According to r2SCAN-D4/SMD//B3LYP-D4, the aqueous cleavage of the Si-H bond of Si(OH)-H on an edge of a ten-atom cage cut from silicon and capped with H, as on a (100) face (a cluster model of silicon) by HF with H3O⁺ (associative alternative to the most favorable pathway found, 1 M etchant as a preformed complex, 3 added explicit waters) (remark: this method missed its lab check) has a Δ‡G at 25 °C (greatest increase from the reactants or any preceding local minimum) of 66.4 kJ mol⁻¹.
According to TASK, W on Ga's site near the interface of amorphous HfO2 on amorphous InGaZnO4 (2.8 Å into the amorphous InGaZnO4 from interface 1) (remark: one site in one model; a metastable level in HSE06; the glass itself may hold the carrier; a lower state of another sort isn't counted) has a (+3/+2) charge transition level above the a-InGaZnO4 VBM of 2.16 eV.
According to rev-vdW-DF2, the reaction chd* → cyclo[CH2CHCHCHCHCH]* + H* on Rh(111) precovered with 9.9 F per nm² (1.01 nm² cell, chd: 1,3-cyclohexadiene) has a dTS(C-H), breaking bond of 1.49 Å, a ν_imag of the transition state (magnitude, slab frozen) of 677 cm⁻¹, a net Bader charge of the adsorbate at the transition state of 0.60 e and a zero-point energy correction to the forward activation energy of -0.08 eV.
According to rev-vdW-DF2, bond cleavage in HCOOH* yielding COOH* and H* on the (211) facet of Ir after preadsorption of 1.6 C5H4Et per nm² (periodic surface cell of 1.82 square nanometres) (remark: this method missed its lab check on clean surfaces' barriers) has an ETS − EIS, with the adsorbed reactant as initial state of 0.33 eV and an activation energy of the reverse reaction from the separately adsorbed products of 1.37 eV.
According to transition-state theory on rev-vdW-DF2//r2SCAN+rVV10, the ligand transfer F* + GeCl4 → Cl* + GeFCl3, which hands Cl to a top Si atom (originally bonded to 3 N and 1 F) on β-Si3N4(0001) with 6.0 F and 6.0 NH per nm² (1.50 nm² cell) (remark: r2SCAN+rVV10 missed its lab check on barriers) has a log10 r (r in s⁻¹ per free site) from the gas phase at 1 Torr, 150 °C of -24.3, a log10 r (r in s⁻¹ per free site) from the gas phase at 1 Torr, 250 °C of -19.5, a log10 r (r in s⁻¹ per free site) from the gas phase at 1 Torr, 350 °C of -16.2, a lg(k/s⁻¹) at 150 °C, reactant already adsorbed of -16.5, a lg(k/s⁻¹) at 250 °C, reactant already adsorbed of -11.1 and a lg(k/s⁻¹) at 350 °C, reactant already adsorbed of -7.4.
According to harmonic transition-state theory on r2SCAN+rVV10//rev-vdW-DF2, SiI2OCH3* → CH3O* + SiI2* on the Si-terminated ZrSi2(021) surface (c < a < b) (remark: the same calculation in rev-vdW-DF2 missed its lab check on barriers; a lower path, on which other bonds change too, may exist) has a log10 k_fwd (s⁻¹) at 200 °C of 1.8, a log10 k_fwd (s⁻¹) at 300 °C of 3.7, a log10 k_fwd (s⁻¹) at 400 °C of 5.1 and a log10 of the reverse rate constant in s⁻¹ at 300 °C, per site at unit coverages of 0.4.
At the r2SCAN+rVV10 level, the band of the O-H stretch of weakly hydrogen-bonded OH bonded to Si (one mode per cell) at the reacting site after the step O-H* + HfCl4 → O-HfCl3* + HCl on α-cristobalite SiO2(101) surface with 2.4 trimethylsiloxy and 2.4 OH groups per nm² (slab model with a cell area of 1.6 nm²) (remark: such values missed their lab check in r2SCAN+rVV10; one of several forms of this termination; the product may have lower forms; rough for a hydrogen-bonded group) shows a fundamental frequency in the Morse oscillator model of 3615 cm⁻¹.
According to DD-RSH-CAM, a substitutional germanium impurity at the phosphorus site (Ge_P) in ordered Ga0.25Al0.75P (P-43m) (chemically ordered alloy) has a nearest-neighbour distance dNN of Ge (neighbour: Al), charge +1 of 2.48 Å, a Δr(Ge) from the lattice site, q = +1 of 0.07 Å, a nearest-neighbour distance dNN of Ge (neighbour: Ga), charge 0 of 2.41 Å and a Δr(Ge) from the lattice site, q = 0 of 0.09 Å.
At the ωB97M-V//ωB97X-D3(BJ) level, the formation of SiCl3 and GeH3Cl from SiCl4 and GeH3 via gas-phase abstraction shows an Eckart-barrier tunneling enhancement factor at the highest saddle point at 100 °C of 1.1, an Eckart-barrier tunneling enhancement factor at the highest saddle point at 200 °C of 1.1, an Eckart-barrier tunneling enhancement factor at the highest saddle point at 300 °C of 1 and an Eckart-barrier tunneling enhancement factor at the highest saddle point at 400 °C of 1.
According to r2SCAN molecular dynamics, one impact of a neutral 50 eV Ar atom on clean (100)-oriented aluminum surface (at normal incidence, aiming point 0.1 Å from the highest Al atom, line of incidence 0.10 Å from surface Al and 1.90 Å from Al at a depth of 2.1 Å, substrate at 0 K, depths relative to the highest substrate atom, positive into the substrate) (remark: one trajectory, not a mean) has a projectile dNN (t = 0.8 fs) of 3.87 Å, a projectile dNN (t = 5 fs) of 3.22 Å, a projectile dNN (t = 9.2 fs) of 2.57 Å, a projectile dNN (t = 13.4 fs) of 1.94 Å, a projectile dNN (t = 18 fs) of 1.39 Å and a projectile dNN (t = 19.1 fs) of 1.34 Å.
At the r²SCAN level, a Zn atom (bonded to 4 O; 2.99 Å from the defect) at an O vacancy holding two H (charge +2; as one H on metal and a hydroxyl; the missing O was bonded to 3 In and 1 Zn; nearest metals In at 2.0 Å, Zn at 2.3 Å, In at 2.4 Å, In at 2.8 Å and Zn at 2.8 Å) in amorphous 2:1:3 indium-gallium-zinc oxide (remark: such values missed their lab check; a learned potential made the glass) shows a ⁶⁷Zn quadrupolar coupling constant C_Q of 27.6 MHz and a quadrupolar asymmetry parameter ηQ of 0.48.
According to rev-vdW-DF2, the reaction iPr-dad* + O* → CH3CH(CH3)NCHCHNC(CH3)CH3* + OH* on Ni(111) (iPr-dad: 1,4-diisopropyl-1,4-diazabutadiene) (remark: this method missed its lab check) has an Ea relative to separately adsorbed reactants of 1.03 eV.
At the r²SCAN level, interstitial H at the interface between SiO2 and Si0.75Ge0.25(110) strained to the Si lattice (9.5 Å into the Si0.75Ge0.25 from interface 2, 2 Si neighbours at charge +1, 1 Si at charge -1) (remark: one site in one model; the same calculation in HSE06 missed its lab check) shows an Et − Ev (+1/-1), Si0.75Ge0.25 of 0.28 eV.
At the rev-vdW-DF2 level, the reaction NiCp(NO)* → Ni(Cp)* + NO* on Si-terminated NiSi2(111) precovered with 2.6 N(CH3)2 per nm² (periodic surface cell of 1.15 square nanometres) (remark: this method missed its lab check on clean surfaces' barriers; it binds differently on the clean surface) shows a ΔΔE_TS (covered − clean, each vs. gas phase) of 0.27 eV.
According to r²SCAN, Nb substituting for Si at the C-core basal-plane 30° Shockley partial in SiC (P63mc) (4H polytype, Burgers vector 1/3⟨1-100⟩, line along ⟨11-20⟩, glide plane (0001), core structure: glide set, with its core atoms paired along the line, one defect per 12.3 Å of line) has a shortest interatomic distance to Nb at the core in charge state -1 of 2.04 Å, a Löwdin charge on Nb at the dislocation core in charge state -1 of 1.24 e, a core-centre distance of the minimum-energy site, charge -1 of 1.4 Å and a percentage excess in Voronoi volume, in the pristine core, at its preferred site in charge state -1 of 9.1 %.
According to ωB97M-V//ωB97X-D3(BJ), the gas-phase dissociation Co(CO)2(NO)(PMe3) → Co(CO)2(NO) + PMe3 (remark: not checked against measurements; spin-contaminated) has a BDE(0 K) of 1.58 eV.
At the HSE06 ΔSCF level, an added O atom (bonded to 1 Al at 1.72 Å and 1 Ga at 1.81 Å with an angle of 137°; 0.7 Å into the In0.5Ga0.5As from the interface) at an As dangling bond (backed by one Al, one Ga and one In) with O in place of the As (charge 0; 0.7 Å into the In0.5Ga0.5As from the interface) in a stack of Al2O3 on arsenic-terminated (001) In0.5Ga0.5As (remark: atoms' shifts narrowly missed their lab check; one small model of the interface; the alloy is an ordered stand-in; includes this model's interface dipole) shows an O 1s XPS peak shift toward higher binding energy from the average position inside the amorphous Al2O3 before the defect is introduced of -2.64 eV.
According to ωB97M-V/C-PCM//B3LYP-D4, the aqueous cleavage of the Si-O bond of Si(OH)2-O in the ring Si(OH)2O(SiH2O)3 (a cluster model of SiO2) by HF with HCl (3 further explicit waters, etchant at 1 mol/L, its parts already together, associative path) (remark: this method missed its lab check; in ωB97M-V/SMD it lies below a neighboring minimum, so is no barrier from that side) has a free energy of the H-transfer transition state TS3 relative to the isolated reactants at 25 °C of 40.2 kJ mol⁻¹ and a ΔG(isolated reactants → Si–O cleavage TS4) at 25 °C of 40.0 kJ mol⁻¹.
At the LAK on r2SCAN geometries level, an O atom (bonded to 2 In and 2 Zn; 2.51 Å from the defect) at an O vacancy with one H 2.4 Å away (charge -1; as H on metal; the missing O was bonded to 2 In, 1 Ga and 1 Zn; the metals nearest to the vacant site are In at 1.5 Å, In at 1.8 Å, Zn at 2.6 Å, Ga at 2.9 Å and Zn at 3.7 Å) in amorphous 5:1:3 indium-gallium-zinc oxide (remark: such values missed their lab check; a learned potential made the glass; it may ionize in a larger cell; metals trap two of the electrons, and in HSE06 such forms are almost never as stable as charge +1) shows a C_Q (e²qQ/h) of ¹⁷O of 1.93 MHz.
According to RPBE//rev-vdW-DF2, Si3H8* + Cl* → SiH3SiH2SiH2* + HCl* on Ni/Si-terminated NiSi(111) with 6.9 Cl/nm² precoverage (periodic surface cell of 1.16 square nanometres) (remark: not checked against measurements; an adsorbed state may be short-lived; the layer rearranges into a higher form than its reference, and a lower one may exist) has a reaction energy with each species adsorbed separately of 0.12 eV.
According to HSE06 on r2SCAN geometries, an In atom (bonded to 6 O; 3.45 Å from the defect) at interstitial H (charge -1; as H on metal; nearest metals Ga at 1.6 Å, In at 2.1 Å, In at 2.6 Å, In at 3.2 Å and In at 3.5 Å) in amorphous In-Ga oxide (In:Ga = 2:1) (remark: such values missed their lab check, which had only other elements; a learned potential made the glass; usually not the lowest form at this charge) has a C_Q(¹¹⁵In) of 207 MHz.
At the G0W0@ωB97X-D3(BJ)//ωB97X-D3(BJ) level, gaseous As(NHMe)3 (name: tris(methylamino)arsine) shows a negative of the energy of occupied level 7 relative to vacuum, counted from the highest, degenerate levels grouped of 13.8 eV, a negative of the energy of occupied level 8 relative to vacuum, counted from the highest, degenerate levels grouped of 13.8 eV, a negative of the energy of occupied level 9 relative to vacuum, counted from the highest, degenerate levels grouped of 14.3 eV, a negative of the energy of occupied level 10 relative to vacuum, counted from the highest, degenerate levels grouped of 14.6 eV, a negative of the energy of occupied level 11 relative to vacuum, counted from the highest, degenerate levels grouped of 14.7 eV and a negative of the energy of occupied level 12 relative to vacuum, counted from the highest, degenerate levels grouped of 15.1 eV.
According to r²SCAN, an O atom (bonded to 2 In and 1 Ga; to 1 In and 2 Ga without the defect; 2.52 Å from the defect) at interstitial H (charge -1; as H on metal; nearest metals Ga at 1.6 Å, In at 2.3 Å, In at 3.0 Å, Ga at 3.4 Å and In at 3.5 Å) in amorphous indium-gallium oxide (3:1 In:Ga) (remark: such values missed their lab check; a learned potential made the glass; usually not the lowest form at this charge; includes a lasting rearrangement of the glass) has a C_Q (e²qQ/h) of ¹⁷O of 4.93 MHz and a quadrupolar asymmetry parameter ηQ of 0.89.
According to r²SCAN, Sb migration by the vacancy mechanism in TiC (Fm-3m) (on Ti's site, paired with a vacancy of Ti, rich limits set by the pure elements or spontaneous vacancies, ignoring other compounds) (remark: this method missed its lab check; a lower path may be missing; diffusion in real samples may be far faster) has a Ti-rich activation energy for diffusion via equilibrium vacancies of 8.78 eV and a C-rich activation energy for diffusion via equilibrium vacancies of 7.98 eV.
According to r2SCAN+rVV10, a free-standing (101)-cut membrane of rutile-structured TiO2 (P42/mnm) comprising 6 cationic layers (p(2×1), both faces with 1 O replaced by 2 Cl apiece, per 50 Å² cell) (remark: not checked against measurements) has a γ_surf (mean of both faces, relative to the crystal and free HCl and H2O at 0 K) of 0.9 J/m^2, a formation energy of the Cl-substituted slab from the clean slab and HCl with loss of H2O, per O replaced by 2 Cl (negative if favourable) of -1.641 eV, a magnitude of the vacuum-level offset between the two faces of 0.01 eV and an ionization potential change ΔI compared with the bare slab (bulk valence band top to vacuum level, both faces averaged) of 1.21 eV.
At the r²SCAN level, a silicon–cadmium defect pair (Si_Ga–Cd_Ga) in α-GaN (charge 0, C1 symmetry, local vibrational mode: the 4th highest of 10 found about its light atoms, mainly a stretch of N-Si) (remark: the defect has a further local mode, which wasn't calculated; may lie within the host's longitudinal optical band) shows a harmonic frequency ω of 760 cm⁻¹, a harmonic wavenumber for ²⁸Si → ³⁰Si isotopic substitution at the Si atom of the defect of 756 cm⁻¹ and a mode wavenumber in the harmonic approximation (one N 1.79 Å from the defect's Si labelled as ¹⁵N rather than ¹⁴N) of 750 cm⁻¹.
According to r²SCAN, a Zn atom (bonded to 4 O; to 5 O without the defect; 3.67 Å from the defect) at interstitial H (charge -1; as H on metal; nearest metals Zn at 1.6 Å, Zn at 1.6 Å, Zn at 2.6 Å, Zn at 2.7 Å and Zn at 2.9 Å) in amorphous In-Zn oxide (In:Zn = 1:5) (remark: not checked against measurements; a learned potential made the glass; the structure isn't a minimum in HSE06; usually not the lowest form at this charge; includes a lasting rearrangement of the glass; without the cell's charged background, about 0.2 eV higher per unit of positive charge; with the core hole its sign may differ) has an initial-state Zn 1s core-level shift (CLS) from the mean Zn binding energy in the defect-free film of -0.38 eV and a Zn 1s binding energy shift without final-state effects, relative to the same atom in the absence of the defect of 0.20 eV.
According to r2SCAN+rVV10//rev-vdW-DF2, the reaction Sc(Me-amd)Cp2* → Sc(Me-amd)(Cp)* + (Cp)* on Al/Sc-terminated Al3Sc(111) precovered with 3.4 C2H5 per nm² (2.03 nm² cell, Me-amd: N,N'-dimethylacetamidinate) (remark: the same calculation in rev-vdW-DF2 missed its lab check on clean surfaces' barriers) has an ETS − EIS, with the adsorbed reactant as initial state of 1.14 eV.
According to binary-encounter-Bethe (BEB) theory on G0W0 levels//ωB97X-D3(BJ), gaseous Sb(NCO)3 (name: tris(isocyanato)antimony) (remark: not checked against measurements) has an energy of the electron-impact ionisation cross-section maximum of 87 eV.
At the LAK on r2SCAN geometries level, an O atom (bonded to 3 In and 1 Zn; 2.89 Å from the defect) at an O vacancy holding one H (charge -1; as H on metal; the missing O was bonded to 1 In and 2 Ga; nearest metals Ga at 1.6 Å, In at 1.7 Å, Ga at 2.1 Å, In at 3.5 Å and In at 3.6 Å) in amorphous 4:1:1 indium-gallium-zinc oxide (remark: such values missed their lab check; a learned potential made the glass; it may ionize in a larger cell; metals trap two of the electrons, and in HSE06 such forms are almost never as stable as charge +1) shows a C_Q (e²qQ/h) of ¹⁷O of -2.00 MHz.
At the rev-vdW-DF2 level, the reaction Ni(CH2CHCH2)(Cp)* → Ni(CH2CHCH)(Cp)* + H* on Ni-terminated δ-Ni2Si(100) (axes b < a < c) precovered with 2.9 N(CH3)2 per nm² (1.05 nm² cell) (remark: the surface itself rearranges; the layer rearranges into a higher form than its reference, and a lower one may exist) shows a dTS(C-H), breaking bond of 1.92 Å, a ν_imag of the transition state (magnitude, slab frozen) of 508 cm⁻¹, a net Bader charge of the adsorbate at the transition state of -0.72 e and a zero-point energy correction to the forward activation energy of -0.12 eV.
At the r2SCAN-D4//ωB97X-D3(BJ) level, the reactant complex (RC) for ZrCl4 + (CH3)2NNH2 → Zr(CH3N(CH3)NH)Cl3 + HCl (protolysis, gas phase) (spin-zero state) (remark: not checked against measurements) shows a 298 K enthalpy referenced to the isolated reactants of -100.8 kJ mol⁻¹.